First-principles data

r²SCAN gives the (10-10) face of Eu3Ge5 (europium germanide) [P-62m, hexagonal] a surface formation energy of 0.8 J m-2.